## RbBiF6 [R-3]
r2SCAN results
mean refractive index change per unit pressure: 26.69 10⁻³ per GPa
largest stress-optical coefficient: 5.68 per TPa
maximum acousto-optical figure of merit n⁶p²/(ρv³) for longitudinal sound waves: 17.8 10⁻¹⁵ s³/kg

## Cu$_{3}$NbSe$_{2}$S$_{2}$ [No. 35]
r2SCAN+rVV10 results
mean refractive index change per unit pressure: 33.06 10⁻³ per GPa
largest stress-optical coefficient: 22.17 per TPa
maximum acousto-optical figure of merit n⁶p²/(ρv³) for longitudinal sound waves: 47.96 10⁻¹⁵ s³/kg
maximum n⁷p²/(ρv) for Brillouin scattering: 2032 10⁻⁹ m² s/kg

## CaHSeI [No. 46]
r2SCAN+rVV10 results
mean refractive index change per unit pressure: 50.75 10⁻³ per GPa
largest stress-optical coefficient: 10.15 per TPa
maximum acousto-optical figure of merit n⁶p²/(ρv³) for longitudinal sound waves: 75.5 10⁻¹⁵ s³/kg
maximum n⁷p²/(ρv) for Brillouin scattering: 590.8 10⁻⁹ m² s/kg

## SrZnVO$_{4}$(OH) [No. 19]
r2SCAN+rVV10 results
mean refractive index change per unit pressure: 6.82 10⁻³ per GPa
largest stress-optical coefficient: 4.33 per TPa
maximum acousto-optical figure of merit n⁶p²/(ρv³) for longitudinal sound waves: 3.10 10⁻¹⁵ s³/kg
maximum n⁷p²/(ρv) for Brillouin scattering: 174.6 10⁻⁹ m² s/kg